First-principles data

crystal & space group & case & method & remark & result \\
\hline
a-Si$_3$N$_4$ (4.3 F nm⁻², 4.3 NH nm⁻²) & - & etch step (*N)SiF3 + H2O(g) → *NH + SiF3(OH)(g) (H2O breaking the last Si-N back bond; once the site has reacted with 2 HF), at the Si that starts bonded to F at 1.57, F at 1.57, F at 1.58 and N at 1.68 Å, whose 1.68 Å bond breaks, 1.16 nm² cell & r²SCAN+rVV10 & one patch of a glass that a learned potential made; one site of one small amorphous model; the reference surface relaxed to a lower form; the surface is metastable, as it has a lower form & E$_{HOMO}$ − E$_{vac}$ of the slab before reaction -6.39 eV; E$_{LUMO}$ (slab, before reaction, vs. vacuum) -2.17 eV \\
the gas-phase dissociative electron attachment e⁻ + InMe2Br → InMe2⁻ + Br & - & - & ωB97M-V//ωB97X-D3(BJ) & not checked against measurements & thermochemical threshold E$_{th}$(0 K) 2.53 eV \\
the reaction Al(Me-amd)(CH3)2* → Al(Me-amd)(CH3)* + CH3* on Al/Ir-terminated IrAl(110) & - & Me-amd: N,N'-dimethylacetamidinate & rev-vdW-DF2 & this method puts whole depositions too far uphill & energy change of the surface reaction, each species adsorbed on its own -0.41 eV \\
clean α-Al$_2$O$_3$(0001) & - & O atom (bonded to Mo, and to Al of the surface) of intact adsorbed MoOCl4, coverage 0.73 per nm² & PBEsol ΔSCF on r²SCAN+rVV10 geometries & not checked against measurements; partly dissociated, with a bond stretched by over 18%; a bond of the surface opens; less sure, as electrons probably drifted into a level that the hole pulls down & E$_B$(O 1s) − E$_B$(O 1s, O bonded to Mo in MoOCl$_4$ gas) -1.80 eV \\
InGaZnO$_4$ (amorphous, quench rate = 270 K/ps) & - & In atom (bonded to 6 O; to 5 O without the defect; 3.00 Å from the defect) at interstitial H (charge -1; as a hydroxyl; nearest metals In at 2.5 Å, In at 2.5 Å, In at 2.8 Å, Zn at 2.8 Å and In at 3.0 Å) & HSE06 on r²SCAN geometries & such values missed their lab check, which had only other elements; a learned potential made the glass; metals trap two of the electrons, and in HSE06 such forms are almost never as stable as charge +1 & indium-115 quadrupolar coupling C_Q 194 MHz \\
CH$_3$CH(CH$_3$)C(CH$_3$)CH$_3$(a) → CH$_3$C(CH$_3$)C(CH$_3$)CH$_3$(a) + H(a) on the Al-terminated (100) face of RuAl & - & - & rev-vdW-DF2 & - & C-H separation at the saddle point for the dissociating bond 1.87 angstrom; imaginary frequency of the transition state (magnitude, rigid slab) 378 cm^-1; q$_{Bader}$(ads) at the TS -0.90 e; zero-point energy contribution to the forward activation barrier -0.13 eV \\
unsupported 16-cation-layer Hf$_{0.5}$Zr$_{0.5}$O$_2$ (112) slab cleaved from the tetragonal P42/nmc phase & - & indexed on a 3.6 × 3.6 × 5.2 Å cell, Hf and Zr in alternate planes, bare & r²SCAN+rVV10 & this method missed its lab check; it may have no barrier to the lower form; only metastable & percent change in the distance between cation planes 1 and 2 with respect to the bulk (counting inward from each surface and averaging the two) -17.4 %; percent change in the distance between cation planes 2 and 3 with respect to the bulk (counting inward from each surface and averaging the two) 13.1 %; percent change in the distance between cation planes 3 and 4 with respect to the bulk (counting inward from each surface and averaging the two) -2.7 %; percent change in the distance between cation planes 4 and 5 with respect to the bulk (counting inward from each surface and averaging the two) 1.2 %; percent change in the distance between cation planes 5 and 6 with respect to the bulk (counting inward from each surface and averaging the two) 0.0 %; percent change in the distance between cation planes 6 and 7 with respect to the bulk (counting inward from each surface and averaging the two) -0.1 % \\
gaseous GaMe(NH2)2 & - & name: diamido(methyl)gallium & PBE0-D3(BJ)//ωB97X-D3(BJ) & - & first vertical ionization energy 8.60 eV \\
CsCl-type CaTl & Pm-3m & - & PBEsol + Boltzmann transport with electron-phonon scattering & the same calculation in r2SCAN missed its lab check on Hall coefficients for a constant mean free path & ordinary Hall coefficient R$_0$ in the weak-field limit at 295 K (negative for electron-like carriers) 0.829 ×10⁻¹⁰ m³/C; phonon-limited μ$_H$(295 K) 5.6 cm2/V·s \\
OH* → H* + O* on W(110) & - & - & r²SCAN+rVV10//rev-vdW-DF2 & the same calculation in rev-vdW-DF2 missed its lab check & activation energy from the adsorbed reactant 0.55 eV \\
RuO$_3$(OH)(a) → RuO$_3$(a) + OH(a) on the ruthenium (10$\bar{1}$1) surface & - & - & harmonic transition-state theory on rev-vdW-DF2 & this method missed its lab check on barriers; a bond is so stretched that an adsorbate may be little more than its pieces & decadic logarithm of the forward rate coefficient in s⁻¹ at 200 °C 9.2; decadic logarithm of the forward rate coefficient in s⁻¹ at 300 °C 10.0; decadic logarithm of the forward rate coefficient in s⁻¹ at 400 °C 10.6 \\
the gas-phase dissociative ionization e⁻ + InMe2(OH2) → InMe(OH2)⁺ + CH3 + 2 e⁻ & - & - & r²SCAN-D4//ωB97X-D3(BJ) & not checked against measurements & thermochemical threshold E$_{th}$(0 K) 7.77 eV \\
tetragonal P42/nmc HfO$_2$ & - & clamped to the polar phase's (101) plane at +2% biaxial strain, in its own lowest orientation & HSE06 on r²SCAN+rVV10 geometries & not checked against measurements; the tetragonal cell is distorted, and is tetragonal only on average & calculated bandgap 6.4 eV \\
TS2 (Si–N hydrolysis assisted by H$_3$PO$_4$, SiCN model cluster Si(CH$_3$)$_2$(NH$_2$)-NHSiH$_3$, aqueous phase) & - & 3 further explicit waters, etchant at 1 mol/L, associative path; at this point: 2 H transfers & B3LYP-D4/C-PCM & - & length of the Si–N bond to the leaving group 1.827 angstrom; magnitude of the imaginary vibrational frequency 786 cm^-1 \\
gallium(III) nitride & - & vacancy-hydrogen pair (V$_{Ga}$–H$_{i}$), charge -1, spin 1/2, about C1 symmetry, nucleus: N with 3 Ga at 1.93 to 1.94 Å, with the most spin & HSE06 & - & isotropic part of the nitrogen-14 hyperfine tensor 35.8 MHz; ¹⁴N dipolar HFCC A$_{dip}$ (A∥ = A$_{iso}$ + 2A_dip) 38.3 MHz; ¹⁴N nuclear quadrupole coupling constant 4.22 MHz; asymmetry parameter of the electric-field-gradient (EFG) tensor 0.04; atomic spin population (Voronoi partitioning) 0.838 electrons; N$_s$↑ − N$_s$↓ in the atom's PAW sphere 0.023 electrons \\
Ni$_2$YB$_2$ & #15 & r2SCAN structure, axes b < c < a & LAK + Boltzmann transport with a constant mean free path & the same calculation in r2SCAN missed its lab check; so anisotropic that a polycrystal's value can lie far from the mean & apparent carrier conc. n$_{Hall}$ at 295 K (from magnitude of avg. R$_H$) 11.3 ×10²² cm⁻³; μ$_H$/λ at 295 K (mean free path λ in nm) 0.347 cm2/V·s \\